DFT results

| formula | space group | theory | result |
|---|---|---|---|
| InGa3O6 | P-3m1 | r2SCAN | density ρ 6.43 g/cm3; decomposition energy ΔE_d (compound minus competing phases) 61 meV atom⁻¹; energy of cohesion 4.76 eV per atom |
| Ni₂Pd₁₆B₃ | C2/m, monoclinic | r2SCAN | bulk modulus B_0 172 GPa |